Calculations on Sc6BS5 in C2/m, No. 12 with r²SCAN yield a permittivity at 633 nm (ε1) of 2.4 and a permittivity at 633 nm (ε2) of 7.6. With r²SCAN, we obtain for the Mn-Pd-Au compound Mn2Pd3Au6 in C2/m, No. 12 an elastic constant (C44) of 55.8 GPa, an elastic constant (C55) of 39.7 GPa, an elastic constant (C66) of 55.2 GPa, an elastic constant (C15) of -13.0 GPa, an elastic constant (C25) of -1.0 GPa and an elastic constant (C35) of 15.2 GPa. Calculations on La3Pt2ZnIn3 in P-62m with r²SCAN yield a volume of 24.2 Å³ per atom. With r²SCAN, we obtain for SrNiPdSi2 in I-4m2 a bulk modulus of 92 GPa. Calculations on potassium plutonium niobium oxide (K2PuNb3O12) in R-3m, No. 166 with r2SCAN+U yield a volume of 16.3 Å³ per atom. With r²SCAN, we obtain for praseodymium cobalt boride (PrCo12B6) in R-3m, No. 166 a states at the Fermi level per eV per atom of its element (Pr 5d) of 0.30, a states at the Fermi level per eV per atom of its element (Co 3d) of 0.68 and a states at the Fermi level per eV per atom of its element (B 2p) of 0.16. Calculations on RbTlGe2Br6 in C2/c with r2SCAN+rVV10 yield a nearest neighbours (Ge–Br) of 2.47 Å, a nearest neighbours (Tl–Br) of 3.25 Å and a nearest neighbours (Rb–Br) of 3.39 Å. Calculations on calcium copper gold silicide (Ca2CuAu4Si3) in P-4m2, No. 115 with r²SCAN yield a quadrupole coupling size (Cu) of 16.0 MHz and a highest NQR line (Cu) of 7.99 MHz. Calculations on Tl2CuGeCl6 in Fm-3m with r²SCAN yield a formation energy of -0.99 eV per atom. With r²SCAN, we obtain for the La-Ni-Zn compound LaNi2Zn5 in Immm, No. 71 a plasma frequency of 5.02 eV, a rms Fermi velocity of 5.53 ×10⁵ m/s, a resistivity times mean free path of 11.4 ×10⁻¹⁶ Ω m², a lowest plasma frequency of 4.19 eV, a highest plasma frequency of 5.78 eV and a resistivity times mean free path along best axis of 8.73 ×10⁻¹⁶ Ω m². With r²SCAN, we obtain for calcium cobalt arsenide (Ca2Co12As7) in P-6, No. 174 (remark: metallic, and in good metals electrons carry most of the heat) a bulk over shear modulus of 1.80, a longitudinal sound speed of 5.69 km/s, a transverse sound speed of 3.21 km/s, a mean sound speed of 3.57 km/s, a Debye temperature of 449 K and a minimum lattice thermal conductivity of 1.2 W/(m K). With r²SCAN, we obtain for the 151Eu nuclear gamma resonance (NGR) spectrum of europium tantalum nitride (Eu3Ta2N6) in I4/mmm, No. 139 a mean isomer shift against EuF3 of -5.3 mm/s. With r²SCAN, we obtain for the Zr-Zn-In compound Zr4ZnIn in C2/m, No. 12 a volume of 21.4 Å³ per atom. With r2SCAN+rVV10, we obtain for Cs2AgInAt6 in Fm-3m, No. 225 a colour CIELAB (L*) of 45, a colour CIELAB (a*) of 6, a colour CIELAB (b*) of -9 and a colour CIELAB (C*) of 11. With r2SCAN+rVV10, we obtain for lead gold chloride (PbAuCl3) in P21/c, No. 14 a field gradient Vzz (Pb) of -8.59 ×10²¹ V/m² and a field gradient's asymmetry (Pb) of 0.89. With r2SCAN+rVV10, we obtain for Mg2Sn2AsP3 in C2 an elastic constant (C11) of 99.4 GPa, an elastic constant (C12) of 50.3 GPa, an elastic constant (C13) of 36.4 GPa, an elastic constant (C22) of 84.3 GPa, an elastic constant (C23) of 49.3 GPa and an elastic constant (C33) of 101 GPa. With r²SCAN, we obtain for the Sr-Ca-Ag compound SrCa8Ag6 in R-3, No. 148 an electrons per atom (filled shells, Ag 4d) of 9.9 and a band centre from the Fermi level (filled shells, Ag 4d) of -5.14 eV. Calculations on CsScAmSe5 in Cmcm with r2SCAN+rVV10 yield a computed band gap with spin-orbit coupling of 0.00 eV. Calculations on the Hf-Pd-Ga compound HfPd6Ga in P4/mmm, No. 123 with r²SCAN yield a resistivity times mean free path along worst axis of 22.0 ×10⁻¹⁶ Ω m². Calculations on sodium dysprosium holmium sulfide (Na3Dy2HoS6) in C2/m, No. 12 with r²SCAN yield an electrons per atom (filled shells, Dy 5d) of 1.8, an electrons per atom (filled shells, Ho 5d) of 1.8, an electrons per atom (filled shells, S 3p) of 4.9 and a band centre from the valence band top (filled shells, S 3p) of -1.56 eV. With HSE, we obtain for calcium scandium lead oxide (Ca2Sc2Pb2O) in I4/mmm, No. 139 a computed band gap of 0.00 eV. With r2SCAN+U, we obtain for SrCoTeO5 in C2/c, No. 15 a quadrupole coupling size (Co) of 44.0 MHz, a highest NQR line (Co) of 9.38 MHz, a field gradient Vzz (Te) of 16.7 ×10²¹ V/m² and a field gradient's asymmetry (Te) of 0.20. With r²SCAN, we obtain for barium strontium germanide (BaSrGe) in P4/nmm, No. 129 a bulk over shear modulus of 2.06, a longitudinal sound speed of 3.13 km/s, a transverse sound speed of 1.70 km/s, a mean sound speed of 1.89 km/s, a Debye temperature of 168 K and a minimum lattice thermal conductivity of 0.32 W/(m K). With r2SCAN+U, we obtain for calcium yttrium cobalt oxide (Ca9Y3Co4O24) in P1, No. 1 an electron effective mass of 9.20 electron masses. With HSE, we obtain for Sr3ZnRu2O9 in P-3m1 a computed least direct gap of 2.67 eV. Calculations on tantalum rhodium indium antimonide (Ta2Rh2InSb) in I-42d, No. 122 with r²SCAN yield a distance to the next valence band of 0.00 eV. Calculations on the Zr-Pd-Pt compound ZrPd2Pt5 in Fmmm, No. 69 with r²SCAN yield a plasma frequency of 3.99 eV, a rms Fermi velocity of 3.35 ×10⁵ m/s, a resistivity times mean free path of 11.6 ×10⁻¹⁶ Ω m², a lowest plasma frequency of 3.68 eV, a highest plasma frequency of 4.45 eV and a resistivity times mean free path along best axis of 9.70 ×10⁻¹⁶ Ω m². With r²SCAN, we obtain for lanthanum copper silicide (LaCuSi) in P-6m2, No. 187 an interband ε2 (3 eV) of 10 and an interband ε2 (5 eV) of 9.1. With r2SCAN + spin-orbit coupling, we obtain for the Hf-V-Fe compound Hf4VFe5 in P4/mmm, No. 123 an orbital moments (spins along c, V) of -0.023 μB and an orbital moments (spins along [110], V) of -0.034 μB. Calculations on the Ti-Ru-Zn compound Ti5Ru4Zn in P4/mmm, No. 123 with r²SCAN yield a states at the Fermi level of 0.21 per eV per atom. With r²SCAN, we obtain for Mg9InGa2 in P4/mmm a nearest neighbours (Mg–Ga) of 3.04 Å, a nearest neighbours (Mg–Mg) of 3.05 Å and a nearest neighbours (Mg–In) of 3.08 Å. Calculations on Pd4Ag4Au in I4/mmm with r²SCAN yield a mean Bader basin volume (Pd) of 16.2 Å³, a mean Bader basin volume (Ag) of 15.5 Å³ and a mean Bader basin volume (Au) of 18.6 Å³.